CuNa2CsS2(100) slab (I4/mmm, no. 139), 4.9 Å thick film / DFT-PBEsol / surface energy: 0.31 J/m2